Calculated properties

[LAK on r2SCAN geometries] amorphous gallium zinc oxide with an atomic Ga:Zn ratio of 1:2, O vacancy (charge +1) (remark: not checked against measurements; a learned potential made the glass; such forms are almost never the stable ones; some sites may ionize in a larger cell; some sites aren't minima in HSE06): SD of the complete ESR hyperfine pattern from In, Ga and H (26-site average) = 51.0 mT, standard deviation σ of the entire electron paramagnetic resonance spectrum due to indium, gallium and hydrogen hyperfine splittings, smallest of 26 sites = 1.0 mT, maximum standard deviation of the full EPR spectrum due to In, Ga and H hyperfine coupling among 26 sites = 153.1 mT, 1σ dispersion across 26 sites of the root-mean-square width of the complete electron paramagnetic resonance spectrum from In, Ga and H hyperfine couplings = 38.4 mT
[scalar-relativistic r2SCAN] pair of neutral N and Ta atoms in vacuum, lowest electronic state found, interaction energy divided by the bare nuclear Coulomb repulsion (remark: not checked against measurements): screening function Φ(R = 0.2 Å) = 0.220, screening function Φ(R = 0.25 Å) = 0.167, screening function Φ(R = 0.3 Å) = 0.131, screening function Φ(R = 0.35 Å) = 0.102, screening function Φ(R = 0.4 Å) = 0.0805, screening function Φ(R = 0.45 Å) = 0.0641
[optB88-vdW//r2SCAN+rVV10] Cu(111) (clean surface), reaction HfCpCl3 → HfCl3* + C5H5* (HfCpCl3 = trichloro(cyclopentadienyl)hafnium) at a full inhibitor layer of aniline (bound by aniline → C6H6N* + ½ H2; 5.4 per nm²), surface cell area 1.48 nm² (remark: not checked against measurements; a surface atom is drawn up, over an unknown barrier; from a constrained structure, not a true saddle): transition-state level, with the zero of energy at the separated reactants = 2.56 eV, energy barrier with respect to the adsorbed state = 3.16 eV, change in transition-state energy due to the inhibitor (inhibited − uninhibited, most favorable site on each) = 2.38 eV
[HSE06 on r2SCAN+rVV10 geometries] 4-layer stack of InSe in AbbA BccB AbbA BaaB stacking, bottom-up stacking notation, uppercase anions (remark: not checked against measurements): calculated E_gap = 1.5 eV
[r2SCAN-D4//ωB97X-D3(BJ)] the gas-phase ion-pair formation e⁻ + Ni(MeCp)F → NiF⁻ + MeCp⁺ + e⁻ (remark: not checked against measurements; a ground state's spin is unsure): thermochemical threshold at 0 K = 10.04 eV
[r2SCAN+rVV10] α-Al2O3 (0001) (hydroxylated, bridging OH: 15.3 nm⁻²), C atom (bonded to H, O and 2 C) of intact adsorbed AlMe2(OiPr), surface concentration Γ = 0.73 nm⁻²: C–H bond length = 1.10 Å, C–O bond length = 1.42 Å, bond length d(C-C) = 1.52 Å, height above the topmost non-hydrogen atom of the adsorbate-free surface = 3.4 Å
[harmonic transition-state theory on rev-vdW-DF2] CH3C(O)O* + O* → CH2C(O)O* + OH* on Co(0001) (remark: this method missed its lab check on barriers): common logarithm of the rate constant of the forward reaction in s⁻¹ per site, at 200 °C and unit coverages = -1.8, common logarithm of the rate constant of the forward reaction in s⁻¹ per site, at 300 °C and unit coverages = 0.5, common logarithm of the rate constant of the forward reaction in s⁻¹ per site, at 400 °C and unit coverages = 2.1, log₁₀(k_−1/s⁻¹), reverse step, per site with θ = 1 for each reacting adsorbate, T = 300 °C = 7.8
[r2SCAN-D4//ωB97X-D3(BJ)] SnCl3(NC4H8)(g) dissociating to SnCl3(g) and NC4H8(g), ligand: pyrrolidino (remark: not checked against measurements): D_0 = 2.15 eV
[PW6B95-D3(BJ)//ωB97X-D3(BJ)] pre-reaction complex of the gas-phase reaction CH3C(O)OH + Si(OCH3)(OSiH3)3 → Si(OH)(OSiH3)3 + CH3OC(CH3)O, singlet; second reactant: a molecular model of a methoxy group; surface modeled: silica (remark: not checked against measurements): enthalpy at 298 K with respect to the infinitely separated reactants = -44.5 kJ mol⁻¹
[r2SCAN] amorphous indium gallium zinc oxide with an atomic ratio of In:Ga:Zn = 1:4:1, O atom (bonded to 1 In, 1 Ga and 1 Zn; 2.66 Å from the defect) at an O vacancy (charge +2; the missing O was bonded to 3 Ga; nearest metals Ga at 2.0 Å, Ga at 2.1 Å, Ga at 2.2 Å, Ga at 2.9 Å and Ga at 3.5 Å) (remark: such values missed their lab check; a learned potential made the glass; includes a lasting rearrangement of the glass): nuclear quadrupole coupling constant C_Q of ¹⁷O = -5.30 MHz, quadrupole asymmetry parameter η = 0.71
[HSE06 on r2SCAN+rVV10 geometries] a free-standing (001) film of 2 cation layers cut from tetragonal (P42/nmc) ZrO2, indexed on a 3.6 × 3.6 × 5.2 Å cell, bare (remark: this method missed its lab check; the k-mesh can miss a band edge): IP (bulk VBM, average of both sides) = 8.18 eV
[r2SCAN-D4/SMD//B3LYP-D4 with 12 explicit outer waters] [Au(H2O)4]³⁺ + C6H4N3⁻ ⇌ [Au(C6H5N3)(OH)(H2O)2]²⁺ + H2O in water, ligand, in any protonation state: benzotriazole (remark: the same calculation in ωB97M-V/SMD missed its lab check; the method's mean absolute error on like measurements is 1.9 log units): log₁₀ K_bind (25 °C) = 16.9